{"compound": "a-InGaZnO4 at a low density of 5.24 g/cm³", "system": "O atom (neighbours Zn at 1.84 Å (which has 4 O), In at 2.09 Å (5 O), In at 2.14 Å (5 O); 2.79 Å from the defect) at an O vacancy (charge +2; the missing O was bonded to 1 Ga and 3 Zn; nearest metals Zn at 1.8 Å, Ga at 2.0 Å, Zn at 2.8 Å, Zn at 2.8 Å and In at 3.5 Å), 1 eV line broadening, absolute energy scale set by the measured peak of ZnO", "method": "r²SCAN with half a core hole", "remark": "such values missed their lab check; a learned potential made the glass; includes a lasting rearrangement of the glass", "leading-edge position of the O K-edge XAS at σ_abs = 0.25 Mb [eV]": 531.41, "spectral centroid E_c of the oxygen K-edge absorption in the range 528 to 548 eV [eV]": 538.78, "position of the 1st of 5 absorption peaks at the O K edge [eV]": 533.2, "photon energy of O K-edge absorption peak 2 of 5 [eV]": 534.9, "energy of the 3rd of 5 peaks in the O K-edge XAS spectrum [eV]": 537.4, "O K-edge NEXAFS peak position (4th of 5) [eV]": 544.4}
{"compound": "amorphous In-Ga-Zn oxide (In:Ga:Zn = 10:1:1)", "system": "O atom (bonded to 3 In; 2.26 Å from the defect) at an O vacancy holding two H (charge +2; as one H on metal and a hydroxyl; the missing O was bonded to 4 In; nearest metals In at 2.1 Å, In at 2.2 Å, In at 2.3 Å, In at 2.3 Å and In at 3.4 Å)", "method": "HSE06 on r²SCAN geometries", "remark": "such values missed their lab check; a learned potential made the glass", "¹⁷O C_Q [MHz]": 2.94}
{"compound": "low-cristobalite SiO2(101) with 4.9 single silanol groups per square nanometre", "system": "reaction Zr-O-H* + Hf(NMe2)4 → Zr-O-Hf(NMe2)3* + HNMe2 (next cycle's ligand exchange; following O-H* + ZrCl4 → O-ZrCl3* + HCl and then O-ZrCl3* + H2O → O-ZrCl2(OH)* + HCl and then O-ZrCl2(OH)* + H2O → O-ZrCl(OH)2* + HCl and then O-ZrCl(OH)2* + H2O → O-Zr(OH)3* + HCl; the grafted Zr is bonded to one O and one OH of the surface), 1.63 nm² surface cell", "method": "r²SCAN+rVV10", "Hf–O distance for the bond formed in the reaction, in the product [Å]": 2.40}
{"compound": "5-layer stack of WSe2 in AbA CaC AcA BaB AbA stacking", "system": "sites labeled bottom to top, uppercase for anions and lowercase for cations", "method": "HSE06 on r²SCAN+rVV10 geometries", "remark": "not checked against measurements", "energy of the valence band top at the Gamma point measured from the vacuum level above [eV]": -5.205, "layer 1 contribution to the VBM (layers counted from the bottom) [%]": 10, "layer 2 contribution to the VBM (layers counted from the bottom) [%]": 34, "layer 3 contribution to the VBM (layers counted from the bottom) [%]": 37, "layer 4 contribution to the VBM (layers counted from the bottom) [%]": 16, "layer 5 contribution to the VBM (layers counted from the bottom) [%]": 3}
{"compound": "NH2 on Si(111) terminated by one Cl atom per surface Si atom", "system": "intact molecule, surface coverage 0.87 nm^-2", "method": "HSE06-D3//r²SCAN+rVV10", "remark": "not checked against measurements; distant slab atoms move, so it may depend on the cell's size; at best metastable, as a reacted form is lower in r2SCAN+rVV10", "binding energy to the surface (negative if bound) [eV]": -1.22}
{"compound": "Si4O5N2 on a Si(001) substrate", "system": "Si dangling bond (backed by three Si, a model of the Pb1 centre) near the interface, 1.0 Å into the Si from interface 2, total charge 0, reaction: Si• + H2O → Si-OH + H", "method": "r²SCAN+rVV10", "remark": "one path at one site in one model; the bonds that change differ from those named; the released atom ends up bonded, not free; not checked against measurements", "relative energy of the transition state (zero: separated neutral dangling bond and H2O gas molecule) [eV]": 0.86, "energy change from the isolated neutral dangling bond and gaseous H2O to the final state [eV]": 0.36}
{"compound": "gaseous RhF2Cl", "system": "name: chlorodifluororhodium", "method": "ωB97M-V//ωB97X-D3(BJ)", "remark": "a ground state's spin is unsure", "energy of the relaxed anion relative to the anion at the neutral geometry [eV]": -0.42}
{"compound": "the gas-phase dissociative electron attachment e⁻ + GeH(NMe2) → Ge(NMe2) + H⁻", "method": "B2GP-PLYP-D3(BJ)//ωB97X-D3(BJ)", "remark": "not checked against measurements", "thermochemical threshold at 0 K [eV]": 2.36}